Simulation summary

With r2SCAN meta-GGA, we obtain for NiPt2Zn (space group #123) an a-axis lattice constant of 3.920 Å and a unit cell dimension c of 3.520 Å.
With HISS, we obtain for silicon at the palladium position (SiPd) in delta-Al3Pd2 (space group #164) (on 1 of 18 sublattice sites) a density of electronic states g(E) within roughly 0.4 eV on either side of the Fermi level of 0.167 states/eV per atom.